Formula	Symmetry	Case	Theory	Result
GaInNAs	Pmn21	-2% biaxial strain in the (001) plane	DFT (r2SCAN)	mean density of states in a window of roughly ±0.2 eV centred on EF 0.019 states/eV per atom; strain-induced change in total energy 6.417 meV per atom; mean in-plane stress σ∥ (positive = tensile) -2.802 GPa
Nb2Mo3	R-3m	-	hybrid DFT (HSE06)	mean density of states in a window of roughly ±0.2 eV centred on EF 0.421 states/eV per atom; arithmetic mean of the Voigt and Reuss shear moduli 95.05 GPa; polycrystalline Young's modulus (Hill) 252.2 GPa; C11 378.9 GPa; C12 165.5 GPa; C13 202.1 GPa
Nb2CSb MAX phase	P63/mmc	-	AM05	mean density of states in a window of roughly ±0.2 eV centred on EF 0.568 states/eV per atom
Sr2Au	No. 58	+1.2% biaxial strain in the (010) plane	hybrid DFT (HSE06)	mean density of states in a window of roughly ±0.2 eV centred on EF 0.553 states/eV per atom; strain-induced change in total energy 0.928 meV per atom; mean in-plane stress σ∥ (positive = tensile) 0.329 GPa
RhPdCuAl	No. 216	-	hybrid DFT (HSE06)	mean density of states in a window of roughly ±0.2 eV centred on EF 0.163 states/eV per atom; average band velocity magnitude at EF 10.05 10⁵ m/s; arithmetic mean of the Voigt and Reuss shear moduli 83.47 GPa; polycrystalline Young's modulus (Hill) 218.2 GPa; C11 270.0 GPa; C12 147.3 GPa
V3MoN4	No. 187	-	HISS+SOC	mean density of states in a window of roughly ±0.2 eV centred on EF 0.174 states/eV per atom
MoPdNi2Ge2	No. 99	-1% uniaxial strain along [001]	AM05	mean density of states in a window of roughly ±0.2 eV centred on EF 0.850 states/eV per atom
MgNi3S4	No. 215	+1.5% shear strain between [001] and [110]	hybrid DFT (HSE06)	mean density of states in a window of roughly ±0.2 eV centred on EF 0.537 states/eV per atom; strain-induced change in total energy 0.120 meV per atom; shearing stress (τ) 0.170 GPa